PBEsol ΔSCF on HSE06 geometries predicts that a Hf atom (bonded to 6 O at 2.08 to 2.34 Å; 2.1 Å from the defect's centre; 1.1 Å into the orthorhombic Hf0.5Zr0.5O2 from the interface) at an O vacancy (charge -1; spin moment 1 μB; at the interface) in a stack of o-phase Hf0.5Zr0.5O2(100) on an amorphous Al2O3 layer (remark: atoms' shifts narrowly missed their lab check; one small model of the interface; the alloy is an ordered stand-in; the frozen core made Hf's shifts 21% too large in test molecules) has an initial-state contribution to the Hf 4f core-level shift, referenced to the mean line in defect-free orthorhombic Hf0.5Zr0.5O2 of -0.35 eV. PBEsol ΔSCF on HSE06 geometries predicts that a Hf atom (bonded to 5 O at 1.96 to 2.32 Å and 1 N at 2.31 Å; bonded to the added N; 0.5 Å into the amorphous HfO2 from the interface) at an O vacancy with added N (charge +2; spin moment 1 μB; 0.6 Å into the amorphous HfO2 from the interface) in a stack of a-HfO2/a-InGaZn4O7 stack (remark: atoms' shifts narrowly missed their lab check; one small model of the interface; includes a wider rearrangement of the stack; the frozen core made Hf's shifts 21% too large in test molecules) has a Hf 4f core-level shift in the initial-state approximation, with respect to the same atom in the absence of the defect of -0.13 eV and a Hf 4f ΔBE, final-state part (with defect minus without, same atom) of -0.02 eV.